Within r2SCAN, La2Ni4AuGe3 (P-4m2) is found to have an electric field gradient V_zz at La of -2.83 ×10²¹ V/m², a quadrupole asymmetry parameter for lanthanum of 0.47, a La quadrupolar coupling constant C_Q (absolute value) of 14.1 MHz and a position of the highest-frequency peak in the lanthanum NQR spectrum of 2.96 MHz.